HSE06 gives Fr2Tl3InCl6 (Amm2) (remark: doubtful: it includes the strain energy of another functional's geometry) a ΔH_mix relative to FrTl2Cl3 (I4/mmm) and FrIn2Cl3 (I4/mmm) of -0.965 meV per atom.